Computed values

Crystal & Symmetry & Theory & Cell volume per atom [Å³/atom] \\
\hline
orthorhombic KCuMn$_3$Se$_4$ & Cmme & PBE & 25.9 \\